DFT results

At the PBE0 level, K₄I₂BrCl (space group No. 139) (remark: doubtful: it includes the strain energy of another functional's geometry) shows an energy of mixing ΔE_mix (reference states: K₄Br₃Cl and K₄I₃Cl, both in space group Im3̄m) of 9.771 meV/atom.